monoclinic Ba4ICl7 [Pm] | r2SCAN | static permittivity 10.8
trigonal ScInGaN3 [P3m1] | PBEsol | static permittivity 45.7